Simulation summary

BeNa2SiSe4 [I-42m, tetragonal] by r²SCAN -> volumetric mass density 3.86 g/cc, E_coh 3.54 eV/atom
SrO [P63/mmc] by r²SCAN -> elongation of the equilibrium crystal shape 1, equilibrium morphology flatness 1.1, largest {hkl} Wulff area fraction 39 %, mean specific surface energy of the Wulff polyhedron 0.64 J/m2, formation energy E_f of 5 nm NPs -2.777 eV/atom, Wulff shape sphericity Ψ 0.86
Rb5Na2Ag8V5O20 [I-4] by r²SCAN+rVV10 -> average volume per atom 15.4 Å³ per atom
titanium gallium nitride (Ti3Ga2N2) [I4/mmm, tetragonal], (001) face by r²SCAN -> surface formation energy 0.72 J/m2
sodium copper oxide (NaCuO2) [Pmmn, orthorhombic] by r²SCAN+U+rVV10 -> bulk modulus K 87 GPa
Ca3C12BrF [P3m1, trigonal] by r²SCAN+rVV10 -> average volume per atom 12.7 Å³ per atom
copper titanium oxide (Cu2TiO3) [Pccm, orthorhombic] by r²SCAN -> heat of formation -1.86 eV/atom
Y13BaK12SbS25 [P1, triclinic] by r²SCAN -> magnetization M 0.00 μB per atom